Calculated properties

AlCo (#221), (110) surface plane, bulk cleaved between layers separated by 1.99 Å, 16.0 Å slab with Co and Al in each outermost layer, after relaxation in the 1×1 cell, Co lying 2.12 Å inward of the outermost atom by r²SCAN → outward displacement from the bulk site -0.02 Å, lateral displacement from the bulk site 0.00 Å, Bader charge -1.80 e, shortest Co-Al distance 2.415 Å
NiSi2 (#225), (100) surface plane, fluorite-type structure, 16.2 Å slab, relaxed in the 1×1 cell, cut between atomic planes 1.35 Å apart, with Si outermost on one side and Ni on the other, on the side cut with Si outermost, for the outermost Si atom by r²SCAN → outward displacement from the bulk site 0.03 Å, lateral displacement from the bulk site 0.00 Å, Bader charge 0.16 e, shortest Si-Ni distance 2.429 Å
Co (#194), step along [-12-10] on the (10-10) surface, (40-41) vicinal slab, no reconstruction, step height 1 layer, terrace width 15.8 Å, short first interlayer spacing on the terrace, second-lowest-energy step-edge termination (PBEsol), minimum coordination number 6 at Co, evaluated at the Co site of coordination number 11 within 2.92 Å by PBEsol → outward displacement from the bulk site (normal to the vicinal surface) -0.03 Å, mean change in its bond lengths from the bulk -1.0 %, centre of its occupied d states (relative to the Fermi level) -2.28 eV, atomic magnetic moment 1.59 μB
ZrO2 (#137), (001) surface plane, tetragonal structure, 15.7 Å slab, relaxed in the 1×1 cell, cut between atomic planes 0.56 Å apart, with O outermost on both sides, for the outermost O atom by r²SCAN → outward displacement from the bulk site -0.04 Å, lateral displacement from the bulk site 0.00 Å, Bader charge -1.27 e, shortest O-Zr distance 2.029 Å
AlTi2N (#194), (0001) surface plane, MAX-phase structure, 27.2 Å slab, relaxed in the 1×1 cell, cut between atomic planes 2.24 Å apart, with Ti outermost on one side and Al on the other, on the side cut with Ti outermost, for the N atom 1.15 Å below the outermost atom by r²SCAN (remark: r2SCAN probably overstates the clean faces' magnetism) → outward displacement from the bulk site -0.01 Å, lateral displacement from the bulk site 0.00 Å, Bader charge -1.94 e, shortest N-Ti distance 2.07 Å, atomic magnetic moment 0.02 μB
Ta (#229), kink in the step along [1-11] on the (110) surface, averaged over tantalum atoms having 10 neighbors within a 3.41 Å radius, from high-index (13 11 -4) without reconstruction, 9.5 Å between kinks, terraces of width 9.6 Å by PBEsol → outward displacement from the bulk site (normal to the vicinal surface) -0.09 Å, mean change in its bond lengths from the bulk -1.4 %, centre of its occupied d states (relative to the Fermi level) -1.57 eV
Rh2Si (#62), (100) surface plane, Co2Si-type structure, axes b < a < c, 16.4 Å slab, relaxed in the 1×1 cell, cut between atomic planes 0.72 Å apart, with Rh outermost on both sides, on one of the slab's two faces, for the Rh atom 0.13 Å below the outermost atom by r²SCAN → outward displacement from the bulk site -0.12 Å, lateral displacement from the bulk site 0.13 Å, Bader charge -0.45 e, shortest Rh-Si distance 2.389 Å
CuAl2 (I4/mcm), (100) surface, C16 structure, 18.0 Å slab, relaxed in the 1×1 cell, a cut that shares one atomic plane's atoms between the two sides, with Al outermost on both sides, on one of the slab's two faces, for the Cu atom 0.71 Å below the outermost atom by r²SCAN → outward displacement from the bulk site -0.10 Å, lateral displacement from the bulk site 0.01 Å, Bader charge -1.43 e, shortest Cu-Cu distance 2.379 Å
Al (#225), kink in the B step (close-packed, with a triangular microfacet) on the (111) surface, averaged over aluminum atoms having 11 neighbors within a 3.41 Å radius, from high-index (9 11 5) without reconstruction, 7.1 Å between kinks, terraces of width 8.2 Å by PBEsol → outward displacement from the bulk site (normal to the vicinal surface) 0.07 Å, mean change in its bond lengths from the bulk 0.2 %
MgAl2O4 (Fd-3m), (111) surface, spinel structure, 18.7 Å slab, relaxed in the 1×1 cell, a corrugated cut whose sides interlock by 0.65 Å, with Mg outermost on one side and O on the other, on the side cut with O outermost, for the Al atom 1.19 Å below the outermost atom by r²SCAN (remark: may depend on the slab's thickness) → outward displacement from the bulk site -0.19 Å, lateral displacement from the bulk site 0.35 Å, Bader charge 2.45 e, shortest Al-O distance 1.706 Å, atomic magnetic moment 0.00 μB
SiC (#186), (0001) surface plane, 6H, 30.2 Å thick slab relaxed in a (1×1) supercell, cut in the 1.89 Å gap between atomic planes, Si outermost on one side and C on the other, C-terminated side, Si site 0.42 Å deeper than the outermost atom by r²SCAN (remark: may depend on the slab's thickness) → outward displacement from the bulk site 0.04 Å, lateral displacement from the bulk site 0.00 Å, Bader charge 2.80 e, shortest Si-C distance 1.826 Å, atomic magnetic moment 0.05 μB